DFT results

When PX-phase TiPbO₃ (external pressure of 10 GPa) is calculated with HSE06, the calculated band gap is 3.04 eV.
When SnCdCu₂Se₄ (Amm2, no. 38) is calculated with TM (remark: doubtful: it includes the strain energy of another functional's geometry), the E − E(I-42m ordering) is 48.88 meV atom⁻¹.
When PtBaSi (P2₁3, no. 198) (at the lattice parameters of BaRhSi) is calculated with PBEsol, the density of states within about 0.4 eV of the Fermi energy is 0.294 states/eV per atom.
When RuB₂ (Pmmn, no. 59) is calculated with TPSS, the density of states within about 0.2 eV of the Fermi energy is 0.208 states/eV per atom.
When TiSiO₄ (Cmmm, no. 65) is calculated with HSE06, the Θ_D (elastic) is 987.8 K.
We ran DD-r²SCANH on MnHgNa₂Cl₆ (R3, no. 146) and found that its calculated band gap is 3.52 eV.
When ordered Mg₀.₅Cd₀.₅S₀.₇₅Se₀.₂₅ (Cmm2, no. 35) is calculated with PBEsol, the calculated direct band gap is 1.780 eV.
We ran PBEsol on AlScZnSeTe₃ (P1, no. 1) and found that its electron band mass is 0.42 m0.